First-principles data

compound, symmetry, system, method, result
Sn2AuGeTe4, P2/m, Au-197 Moessbauer spectrometry, r²SCAN+rVV10, Mössbauer quadrupole splitting of gold 0.32 mm/s; electric field gradient Vzz at Au 2.87 ×10²¹ V/m²; Au-site field-gradient asymmetry parameter 0.59
Ga2PdIrBa, P4/nmm, Ir-193 Moessbauer spectrometry, r²SCAN, Mössbauer quadrupole splitting of iridium -1.88 mm/s; electric field gradient Vzz at Ir -12.2 ×10²¹ V/m²; Ir-site field-gradient asymmetry parameter 0.00
AuPt3Ba2Si4, P-4m2, Au-197 Moessbauer spectrometry, r²SCAN, Mössbauer quadrupole splitting of gold 0.75 mm/s; electric field gradient Vzz at Au 7.04 ×10²¹ V/m²; Au-site field-gradient asymmetry parameter 0.00
AuBa2TeSe5, Cmc21, Au-197 Moessbauer spectrometry, r²SCAN+rVV10, Mössbauer quadrupole splitting of gold 2.67 mm/s; electric field gradient Vzz at Au 24.1 ×10²¹ V/m²; Au-site field-gradient asymmetry parameter 0.52
AuAgRb2Br6, I4/mmm, Au-197 Moessbauer spectrometry, r²SCAN+rVV10, Mössbauer quadrupole splitting of gold -0.30 mm/s; electric field gradient Vzz at Au -2.80 ×10²¹ V/m²; Au-site field-gradient asymmetry parameter 0.00
PdIrTe3, Cmc21, 193Ir Mössbauer spectrum, r²SCAN, Mössbauer quadrupole splitting of iridium -0.97 mm/s; electric field gradient Vzz at Ir -5.66 ×10²¹ V/m²; Ir-site field-gradient asymmetry parameter 0.84
ZnIr2Mg8, C2/m, Ir-193 Moessbauer spectrometry, r²SCAN, Mössbauer quadrupole splitting of iridium -1.18 mm/s; electric field gradient Vzz at Ir -7.65 ×10²¹ V/m²; Ir-site field-gradient asymmetry parameter 0.05
GaAuFr, Cmce, Au-197 Moessbauer spectrometry, r²SCAN, Mössbauer quadrupole splitting of gold -5.33 mm/s; electric field gradient Vzz at Au -50.0 ×10²¹ V/m²; Au-site field-gradient asymmetry parameter 0.18
Au2Pd7Y3, R-3m, Au-197 Moessbauer spectrometry, r²SCAN, Mössbauer quadrupole splitting of gold -2.52 mm/s; electric field gradient Vzz at Au -23.8 ×10²¹ V/m²; Au-site field-gradient asymmetry parameter 0.00
Sr3NiIr2O9, P-3m1, 193Ir Mössbauer spectrum, r²SCAN, Mössbauer quadrupole splitting of iridium -0.30 mm/s; electric field gradient Vzz at Ir -1.97 ×10²¹ V/m²; Ir-site field-gradient asymmetry parameter 0.00
Zn3AuSc6, P21/m, Au-197 Moessbauer spectrometry, r²SCAN, Mössbauer quadrupole splitting of gold 2.32 mm/s; electric field gradient Vzz at Au 19.8 ×10²¹ V/m²; Au-site field-gradient asymmetry parameter 0.80
AuPtBa6, P-31c, Au-197 Moessbauer spectrometry, r²SCAN, Mössbauer quadrupole splitting of gold 0.19 mm/s; electric field gradient Vzz at Au 1.75 ×10²¹ V/m²; Au-site field-gradient asymmetry parameter 0.00
AuRhSb4, P21/c, Au-197 Moessbauer spectrometry, r²SCAN, Mössbauer quadrupole splitting of gold -0.36 mm/s; electric field gradient Vzz at Au -3.16 ×10²¹ V/m²; Au-site field-gradient asymmetry parameter 0.61
Ir2NbTiSr, I-4m2, Ir-193 Moessbauer spectrometry, r²SCAN, Mössbauer quadrupole splitting of iridium -3.98 mm/s; electric field gradient Vzz at Ir -25.7 ×10²¹ V/m²; Ir-site field-gradient asymmetry parameter 0.16
AuY2Se, Cmcm, Au-197 Moessbauer spectrometry, r²SCAN, Mössbauer quadrupole splitting of gold -2.89 mm/s; electric field gradient Vzz at Au -25.6 ×10²¹ V/m²; Au-site field-gradient asymmetry parameter 0.62
AuAsO2, C2, Au-197 Moessbauer spectrometry, r²SCAN+rVV10, Mössbauer quadrupole splitting of gold -4.42 mm/s; electric field gradient Vzz at Au -41.3 ×10²¹ V/m²; Au-site field-gradient asymmetry parameter 0.23